DFT results

* InGa3Te3S (space group P3m1): SCAN+rVV10 mean atomic volume 29 A^3/atom
* LaSc5O9 (space group Cm): r²SCAN mean atomic volume 12 A^3/atom
* ZnHg2CdTe4 (space group P-4m2), +2% biaxial strain in the (110) plane: PBEsol+D3 mean atomic volume 32 A^3/atom
* NbSeS (space group Pm): r2SCAN+D3(BJ) mean atomic volume 21 A^3/atom
* IrLiK2Cl6 (space group I4/m): r²SCAN mean atomic volume 23 A^3/atom
* GaNiMo2 (space group F-43m): GGA-PBEsol mean atomic volume 14 A^3/atom
* TaLaBa2O6 (space group R-3): LDA mean atomic volume 15 A^3/atom
* AlBAsSb (space group Pmm2): SCAN mean atomic volume 21 A^3/atom